1. Ho1 O6 Ra2 Ta1 (Fm-3m): DFT (r2SCAN) volumetric mass density 9.61 g cm⁻³, formation energy with respect to competing phases -93 meV per atom
2. Ni2 Te3 Zr1 (P2_1/m): r²SCAN+rVV10 volumetric mass density 6.83 g cm⁻³, formation energy with respect to competing phases 22 meV per atom, atomization energy per atom 4.47 eV/atom, Fermi-level density of states 0.69 per eV per atom